First-principles data

DFT (PBEsol) gives Rb2ZnGeTe4 [I-42m] a Debye temperature from elastic constants of 141.4 K.
DFT (r2SCAN) predicts that LaAgOS [Cmme] has a Debye temperature from elastic constants of 257.8 K.
DFT (PBEsol) gives NaPtO6I [P312] a Debye temperature from elastic constants of 321.3 K.
DFT (r2SCAN) predicts that AgSbF6 [R-3] (remark: doubtful: it relaxed to a cell whose proportions differ from the given one's by over 8%) has a Debye temperature from elastic constants of 142.2 K.
DFT (LDA) predicts that Ta3Mg [P4/mmm] has a Debye temperature from elastic constants of 294.2 K.
MACE-MPA-0 (machine-learned potential) predicts that SrPbSn2O6 [R3] has a Debye temperature from elastic constants of 317.2 K.
DFT (PBEsol) predicts that V6RuMo [Amm2] has a Debye temperature from elastic constants of 405.8 K.
DFT (r2SCAN) gives HfGe3O8 [Cmmm] a Debye temperature from elastic constants of 659.0 K.
DFT (PBEsol) predicts that Hf6C2O [P-31m] has a Debye temperature from elastic constants of 345.4 K.
DFT (PBEsol) predicts that MgBeZn2Te4 [R3m] has a Debye temperature from elastic constants of 224.4 K.
DFT (PBEsol) gives ZrNbW2N4 [Pmm2] a Debye temperature from elastic constants of 601.0 K.
DFT (LDA) predicts that NaRhS2 [R-3m] has a Debye temperature from elastic constants of 371.2 K.
DFT (PBEsol) gives BaSrSn2Se4 [P2/m] a Debye temperature from elastic constants of 230.6 K.
DFT (PBEsol) gives BaSnN2 [I-42d] a Debye temperature from elastic constants of 284.0 K.
DFT (PBEsol) gives ScRhAu2 [I4/mmm] a Debye temperature from elastic constants of 299.1 K.
SevenNet-l3i5 (machine-learned potential) predicts that Li2SnGeSe2S2 [Cm] has a Debye temperature from elastic constants of 198.3 K.